crystal, case, functional, remark, (+1/0) charge transition level above the VBM of amorphous ZrO2 [eV]
O_i near the a-ZrO2/a-Al2O3 interface, "a-Al2O3 side, 4.9 Å from interface 1, nearest neighbors 2 Al and 1 O (q = +2), 4 Al (q = -2)", DFT-r2SCAN, one site in one model; one charge is only metastable; the glass itself may hold the carrier; the same calculation in HSE06 missed its lab check, 0.14